Cd4In8Sn4AsP15 (Cm), (10-1) surface by r²SCAN+rVV10 → surface energy 0.83 J/m²
YZnGa2 (Cmcm, orthorhombic), (111) slab by r²SCAN → work function 3.91 eV
MgGa6Al5Nb3O24 (Cm), (010) surface by r²SCAN → surface energy 1.69 J/m²
MoRe3Si4 (R3, rhombohedral) by r²SCAN → volume 13.7 Å³ per atom